r2SCAN+rVV10 gives the etch step (*O)2SiF2 + HF(g) + HF(g) → (*O)SiF3 + *OH + HF(g) (HF breaking the Si-O back bond, with a second HF as the proton's relay; once the site has reacted with 1 HF) on (101) α-cristobalite SiO<sub>2</sub> bearing 4.9 NH<sub>2</sub> groups per nm² (simulation box with 1.63 nm² in-plane area) (remark: the surface is metastable, as it has a lower form) a vacuum-aligned HOMO level of the starting slab of -6.10 eV, a lowest unoccupied orbital energy of the initial slab on the absolute vacuum scale of -0.73 eV, an E<sub>HOMO</sub> − E<sub>vac</sub> of the slab (after the step, any gaseous product desorbed) of -5.97 eV and a lowest unoccupied orbital energy ε<sub>LUMO</sub> of the slab relative to E<sub>vac</sub> (post-step, any volatile product removed) of -0.77 eV.